According to HSE06 + spin-orbit coupling, CB electrons in Ca1 Hg1 Sn1 (space group P63mc, no. 186) has a maximum PF/τ at room temperature of 14 ×10¹⁰ W/(m K² s), a maximum PF/τ at 600 K of 48 ×10¹⁰ W/(m K² s) and a maximum PF/τ at 900 K of 85 ×10¹⁰ W/(m K² s). According to HSE06 + spin-orbit coupling, holes in Sr2MgCrN4 (space group Pmmn) has a maximum PF/τ at room temperature of 14 ×10¹⁰ W/(m K² s), a maximum PF/τ at 600 K of 36 ×10¹⁰ W/(m K² s) and a maximum PF/τ at 900 K of 51 ×10¹⁰ W/(m K² s).